DFT results

1. beta-Ga$_2$O$_3$, point defect $\mathrm{Rh_{Ga}}$, charge +2, spin 1, on the Ga site with 6 O at a mean 2.00 Å, about Cs symmetry, nucleus: Ga with 4 O at 1.81 to 1.91 Å, 3.38 Å from the atom with the most spin, mean of 2 alike: HSE06 (remark: the isotropic part lacks core polarization) ⁶⁹Ga isotropic hyperfine coupling -11.1 MHz, ⁶⁹Ga anisotropic hyperfine parameter b (A∥ = a + 2b) 1.20 MHz
2. GaN, ($\mathrm{Mg_{Ga}}$–$\mathrm{Mn_{Ga}}$) defect complex, charge +1, spin 1, about Cs symmetry, nucleus: Ga with 4 N at 1.92 to 2.03 Å, 3.2 Å from the atom with the most spin, mean of 2 alike: PBEsol on HSE06 geometries (remark: the isotropic part lacks core polarization) ⁶⁹Ga isotropic hyperfine coupling 26.3 MHz, ⁶⁹Ga anisotropic hyperfine parameter b (A∥ = a + 2b) 2.46 MHz
3. AsGa, point defect $\mathrm{Ta_{i}}$, charge +1, spin 1, about C3v symmetry, nucleus: Ga with 4 As at 2.44 to 2.45 Å, 4.7 Å from the atom with the most spin, mean of 6 alike: r2SCAN on HSE06 geometries (remark: the isotropic part lacks core polarization; in a test radical the isotropic part was over 25% off the all-electron value) ⁶⁹Ga isotropic hyperfine coupling 21.6 MHz, ⁶⁹Ga anisotropic hyperfine parameter b (A∥ = a + 2b) 1.10 MHz
4. GaP, point defect $\mathrm{Cu_{Ga}}$, charge 0, spin 1, about C3v symmetry, nucleus: Ga with 4 P at 2.34 to 2.37 Å, 3.8 Å from the atom with the most spin, mean of 3 alike: DD-PBE0 on HSE06 geometries (remark: sensitive to the k-mesh; rough, as it's sensitive to the k-mesh; the isotropic part lacks core polarization) ⁶⁹Ga isotropic hyperfine coupling 3.19 MHz, ⁶⁹Ga anisotropic hyperfine parameter b (A∥ = a + 2b) 2.52 MHz
5. bixbyite In$_2$O$_3$ in Ia$\bar{3}$, cubic, ($\mathrm{Ga_{In}}$–$\mathrm{Zn_{In}}$) defect complex, charge 0, spin 1/2, on the In site with 6 O at a mean 2.18 Å and the In site with 6 O at a mean 2.19 Å, about C1 symmetry, nucleus: Ga with 6 O at 1.97 to 2.12 Å, part of the defect, 2.12 Å from the atom with the most spin: PBEsol on HSE06 geometries (remark: a lower, rearranged state exists; the isotropic part lacks core polarization) ⁶⁹Ga isotropic hyperfine coupling -45.7 MHz, ⁶⁹Ga anisotropic hyperfine parameter b (A∥ = a + 2b) 0.45 MHz
6. rutile O$_2$Ti in P4$_2$/mnm, tetragonal, ($\mathrm{Ga_{Ti}}$–$\mathrm{H_{i}}$) defect complex, charge -1, spin 1/2, about C1 symmetry, nucleus: Ga with 6 O at 1.94 to 2.03 Å, part of the defect, 3.5 Å from the atom with the most spin: DD-PBE0 on HSE06 geometries (remark: the isotropic part lacks core polarization) ⁶⁹Ga isotropic hyperfine coupling 1.73 MHz, ⁶⁹Ga anisotropic hyperfine parameter b (A∥ = a + 2b) 0.25 MHz
7. 4H-CSi in P6$_3$mc, hexagonal, ($\mathrm{Ga_{Si}}$–$\mathrm{Ti_{Si}}$) defect complex, 4H polytype, charge 0, spin 1/2, on the hexagonal site of Si and the quasi-cubic site of Si, about Cs symmetry, nucleus: Ga with 4 C at 1.98 to 2.05 Å, part of the defect, 2.02 Å from the atom with the most spin: DD-PBE0 on HSE06 geometries (remark: probably depends on the cell's size; the isotropic part lacks core polarization) ⁶⁹Ga isotropic hyperfine coupling -97.4 MHz, ⁶⁹Ga anisotropic hyperfine parameter b (A∥ = a + 2b) 21.5 MHz